compound & case & theory & result \\
\hline
initially clean Cu(111) with 9.1 O atoms added per nm² & recoil ejection of O from the surface, kick along the outward normal to the O atom, which has 4 O-Cu bonds to the surface and lies 1.45 Å below the highest atom, 0.66 nm² cell at 0 K, one trajectory after a recoil of 7.426 eV & r²SCAN molecular dynamics & atomic-sphere magnetic moment of the O at t = 57.93 fs 1.33 μB; atomic-sphere magnetic moment of the O at t = 70.76 fs 1.39 μB; atomic-sphere magnetic moment of the O at t = 86.72 fs 1.42 μB \\
rearranged form of bare monoclinic HfO2(001) & recoil ejection of O from the surface, kick along the outward normal to the O atom, which has 4 O-Hf bonds to the surface and lies 2.13 Å below the highest atom, 1.06 nm² cell at 0 K, one trajectory after a recoil of 13.89 eV & r²SCAN molecular dynamics & atomic-sphere magnetic moment of the O at t = 39.92 fs 1.01 μB; atomic-sphere magnetic moment of the O at t = 50.64 fs 1.19 μB; atomic-sphere magnetic moment of the O at t = 63.73 fs 1.34 μB; atomic-sphere magnetic moment of the O at t = 79.03 fs 1.41 μB \\
rearranged form of fluorinated β-Ga2O3(010), with terminal F and bridging F & recoil ejection of O from the surface, kick 50° from the outward normal at a random open azimuth to the O atom, which has 3 O-Ga bonds to the surface and lies 1.75 Å below the highest atom, 1.37 nm² cell at 0 K, one trajectory after a recoil of 12.45 eV & r²SCAN molecular dynamics & atomic-sphere magnetic moment of the O at t = 82.7 fs 1.57 μB \\